Computed values

Task: estimate the PBEsol result for PbSiSnGe (space group Pm) ((2,2) superlattice).
Answer: volume per atom 28.9 Å³ per atom

Task: estimate the PBE+D3(BJ) result for a sheet of TaS2.
Answer: E_vac − E_F 5.92 eV

Task: estimate the MACE-MPA-0 (machine-learned potential) result for Mn2Fe2Pt2CoNi (space group Pm) ((1,1) superlattice).
Answer: Hill shear modulus 67.39 GPa, Young's modulus (Voigt–Reuss–Hill average) 174.1 GPa, Hill-averaged Poisson ratio 0.291, polycrystalline longitudinal elastic wave velocity v_l 4.433 km s⁻¹, transverse sound velocity v_t of the polycrystalline aggregate 2.405 km s⁻¹ and Debye temperature Θ_D from the average sound velocity 339.8 K

Q: What does r²SCAN give for GaBNAs (space group P3m1) (remark: doubtful: it includes the strain energy of another functional's geometry)?
A: The formation energy from the elements is -0.32 eV per atom.

Q: What does PW91 give for InAlO3 (space group P6_3/mmc)?
A: The calculated VBM–CBM gap is 2.36 eV.

Task: estimate the PBEsol result for BaSrHf2O6 (space group Fm-3m).
Answer: m_e* 0.46 m₀

Task: estimate the PBE+D3(BJ) result for a sheet of In2Te3 (bilayer, parallel stacking, Te over In).
Answer: E_vac − E_F 5.28 eV

Q: What does PBEsol give for CdZnSeS (space group P-4m2) ((2,2) superlattice)?
A: The m_e* is 0.11 m₀.

Task: estimate the PET-OMAD-S (machine-learned potential) result for Au3CuSn4 (space group P2/m).
Answer: volume per atom 21.5 Å³ per atom

Q: What does PBEsol give for BaPd2As2 (space group C2/m)?
A: The calculated density is 7.989 g cm⁻³, the average distance from each atom to its closest neighbor is 2.695 Å, the length of lattice vector a is 11.35 Å, the b is 4.451 Å, the unit-cell parameter c is 4.468 Å and the cell angle beta (conventional cell) is 112.9 deg.

Q: What does PET-OMAD-S+D3(BJ) (machine-learned potential) give for BaSrZnMoO6 (space group F-43m) ((1,1) superlattice)?
A: The volume per atom is 12.5 Å³ per atom.

Task: estimate the EAM (force field) result for NiAgCu2 (space group I4/mmm).
Answer: elastic constant C44 44.69 GPa

Q: What does MACE-MPA-0 (machine-learned potential) give for Au2CuIn (space group Pmmm)?
A: The bulk modulus B is 105 GPa.

Q: What does HSE06 give for a sheet of WSeTe (180°-twisted bilayer, Te-on-W stacking) (remark: doubtful)?
A: The E_vac − E_CBM is 4.44 eV.

Q: What does PBEsol give for GaSbAl2N2As2 (space group P3m1) (2 + 2 superlattice)?
A: The density of states within about 0.4 eV of the Fermi energy is 0.120 states/eV per atom.

Task: estimate the PBEsol result for In3GaAs2P2 (space group Pm) ((2,2) superlattice).
Answer: volume per atom 25.4 Å³ per atom

Q: What does r²SCAN give for In2Al2PNSb2 (space group P3m1) (2 + 2 superlattice)?
A: The calculated VBM–CBM gap is 0.00 eV.

Task: estimate the r²SCAN result for a sheet of MoTe2 (remark: doubtful: it includes the strain energy of another functional's geometry).
Answer: formation energy from the elements -0.31 eV per atom

Task: estimate the vdW-DF result for SnGeSi4 (space group I-4m2) ((1,1) superlattice).
Answer: formation energy from the elements 0.11 eV per atom

Q: What does WC give for MgZnCd2O4 (space group P-4m2) ((1,1) superlattice)?
A: The elastic constant C33 is 131.8 GPa, the elastic constant C44 is 33.74 GPa, the Hill-averaged Poisson ratio is 0.412, the polycrystalline longitudinal elastic wave velocity v_l is 5.099 km s⁻¹, the transverse sound velocity v_t of the polycrystalline aggregate is 1.976 km s⁻¹ and the Debye temperature Θ_D from the average sound velocity is 276.8 K.

Task: estimate the PBE+D3(BJ) result for a sheet of HfSSe (two layers, parallel, S over S).
Answer: ionisation energy 5.70 eV

Q: What does PET-OMAD-S (machine-learned potential) give for TiMo2RuCN (space group Imm2) ((1,1) superlattice)?
A: The Debye temperature Θ_D from the average sound velocity is 527.4 K.

Q: What does PBE+D3(BJ) give for HfSn3Se4S4 (space group Pm) (4 + 4 superlattice)?
A: The calculated density is 5.631 g cm⁻³, the average distance from each atom to its closest neighbor is 2.616 Å, the length of lattice vector a is 6.512 Å, the b is 3.716 Å, the unit-cell parameter c is 23.86 Å and the cell angle beta (conventional cell) is 90.44 deg.

Task: estimate the r²SCAN result for VCoCuAl (space group P4mm) (remark: doubtful: it includes the strain energy of another functional's geometry).
Answer: formation energy from the elements -0.20 eV per atom

Q: What does PBE give for MgCd3Se2S2 (space group P-42m) ((2,2) superlattice)?
A: The volume per atom is 27.1 Å³ per atom.

Q: What does LDA give for a sheet of SnSe2?
A: The ionisation energy is 6.12 eV.

Task: estimate the PET-OMat-S (machine-learned potential) result for Cu3TeSe (space group Pm) (2 + 2 superlattice).
Answer: bulk modulus B 67 GPa

Q: What does PBEsol give for GaAlBiSb (space group P3m1) ((4,4) superlattice)?
A: The volume per atom is 30.4 Å³ per atom.

Q: What does PBE give for TiNbTa2Si8 (space group C222) ((2,2) superlattice)?
A: The formation energy from the elements is -0.50 eV per atom.

Q: What does r²SCAN give for Ga3AlP2SbAs (space group Pm) (2 + 2 superlattice)?
A: The calculated density is 4.479 g cm⁻³, the average distance from each atom to its closest neighbor is 2.417 Å, the length of lattice vector a is 6.933 Å, the b is 4.006 Å, the unit-cell parameter c is 13.21 Å and the cell angle beta (conventional cell) is 90.16 deg.

Q: What does PBEsol give for CaLaBi (space group I4/mmm) ((1,1) superlattice)?
A: The volume per atom is 32.4 Å³ per atom.

Q: What does r²SCAN give for TiSeTe (space group P3m1)?
A: The density of states within about 0.4 eV of the Fermi energy is 0.357 states/eV per atom.